BEEF-vdW predicts that Na2ZnBr4 [Cmmm] has an E$_{form}$ of -1.4 eV per atom.

BLYP gives Ag$_8$In [I4/mmm, tetragonal] (remark: doubtful: it includes the strain energy of another functional's geometry) an E$_{form}$ of 0.1 eV per atom.

DFT (PBEsol) predicts that Bi$_2$RuAlO$_6$ [R-3m, rhombohedral] has an E$_{form}$ of -1.5 eV per atom.

DFT (PBEsol) predicts that LaYO$_2$Te [I4mm, tetragonal] has an E$_{form}$ of -3.0 eV per atom.

SevenNet-0 (machine-learned potential) predicts that CrVTiN3 [P3m1] (remark: not the ground state) has an E$_{form}$ of -1.1 eV per atom.

HSE06 hybrid DFT predicts that ζ′-Au$_5$Sn (remark: doubtful: it includes the strain energy of another functional's geometry) has an E$_{form}$ of 0.0 eV per atom. Experimentally, it has a formation enthalpy of -34.8 kJ/mol (ζ′, hcp).

HSE06 hybrid DFT gives AgAu$_2$In [Cmc2$_1$, orthorhombic] an E$_{form}$ of -0.1 eV per atom.

DFT (PBEsol) gives CdZn$_2$HgS$_4$ [I-4, tetragonal] an E$_{form}$ of -0.6 eV per atom.

SevenNet-l3i5 (machine-learned potential) predicts that Sc2NiB4 [Ibam] has an E$_{form}$ of -0.1 eV per atom.

HSE06 hybrid DFT predicts that TiV$_2$Ga$_3$ [Cmmm, orthorhombic] has an E$_{form}$ of -0.4 eV per atom.

SevenNet-l3i5+D3(BJ) (machine-learned potential) gives Sc$_2$InB$_2$N$_5$ [P-1, triclinic] an E$_{form}$ of -1.0 eV per atom.

DFT-LDA gives In3VO4 [Imm2] (remark: doubtful: it includes the strain energy of another functional's geometry) an E$_{form}$ of -1.7 eV per atom.

vdW-DF3-opt2 predicts that Ge2S2SeTe [Pm] (remark: doubtful: it includes the strain energy of another functional's geometry) has an E$_{form}$ of -0.1 eV per atom.

WC predicts that BaLuCuS$_2$Te [Cmcm, orthorhombic] (remark: doubtful: it includes the strain energy of another functional's geometry) has an E$_{form}$ of -1.6 eV per atom.

DFT (PBEsol) predicts that CoIn$_8$ [P-62m, hexagonal] has an E$_{form}$ of 0.0 eV per atom.

DFT-LDA predicts that Pb$_6$SnO$_8$ [Fm-3m, cubic] has an E$_{form}$ of -1.4 eV per atom.